compound; system; method; remark; spin-up specific resistance [fΩ m²]; spin-down RA product [fΩ m²]
Mn-decorated Σ9 (114)[11̄0] symmetric tilt grain boundary in bcc Mo; dopant on Mo site, 4.75 dopant atoms/nm²; r²SCAN + Landauer transport; "this method missed its lab check on pure metals' clean boundaries; what a magnetic solute adds depends strongly on the functional; the functionals differ on the solute's moment; may not be converged"; 2.09; 1.54
pair of B20-CoSi(001) leads joined through 7.8 × 10¹⁴ atoms cm⁻² of carbon; written bottom/top, parallel close-packed rows; PBEsol + Landauer transport; "the same calculation in r2SCAN missed its lab check on sharp joins of pure metals; an idealized interface; sensitive to the cell, as the crystal has few channels; its magnetic state is unsure; a lower structure may exist"; 86.9; 87.2